optB88-vdW//rev-vdW-DF2 predicts that Mo((CH3)3CN)2(N(CH3)2)2 adsorbed on Mo(111) (remark: the same calculation in rev-vdW-DF2 missed its lab check on binding energies; some starts fell apart, so it may be short-lived) has an adsorption free energy in the harmonic approximation at 200 °C and 10 Pa of -2.78 eV, an adsorption free energy in the harmonic approximation at 300 °C and 10 Pa of -2.36 eV and an adsorption free energy in the harmonic approximation at 400 °C and 10 Pa of -1.95 eV.